Simulation summary

Compound & Space group & Case & Functional & Remark & Result \\
\hline
Au$_{8}$Fe$_{3}$ & C2/m & alternating spin-up and spin-down (010) planes & r2SCAN+rVV10 & - & cell volume per atom 16.2 Å³ per atom \\
Zr$_{2}$HfCu$_{2}$S$_{8}$ & C2/m & - & DFT-LDA & doubtful: it includes the strain energy of another functional's geometry & formation energy -1.19 eV per atom \\
Fe$_{3}$MnP$_{4}$ & Pmm2 & - & HSE & - & density of states within about 0.2 eV of the Fermi energy 0.372 states/eV per atom \\
ordered Cd$_{0.2}$Hg$_{0.8}$Se$_{0.6}$S$_{0.2}$Te$_{0.2}$ & C222$_{1}$ & +1% isotropic strain within the (010) plane & PET-MAD-S 1.6 (machine-learned potential) & - & E$_{strain}$ 0.646 meV per atom; mean biaxial stress (tension positive) 0.341 GPa \\
ordered Si$_{0.5}$Ge$_{0.5}$ & P3m1 & - & HSE & - & elastic-constant Debye temperature T$_{D}$ 475.7 K \\
CoPuC$_{2}$ & Amm2 & - & GGA-PBEsol & - & magnetic moment per atom 1.19 μB per atom \\
Ba2SnO2Te2 & P21/m & - & r²SCAN & - & absorption edge at α = 10 μm⁻¹ 2.754 eV; power reflection coefficient at 589 nm 18.91 %; real part of the complex refractive index at 589 nm 2.536; extinction coefficient k at 589 nm 0.075; real part of the complex refractive index at 193 nm 1.581; extinction coefficient k at 193 nm 1.514 \\
CrRuP & Pnma & +0.8% biaxial strain in the (001) plane & GGA-PBEsol & - & magnetic moment per atom 0.00 μB per atom \\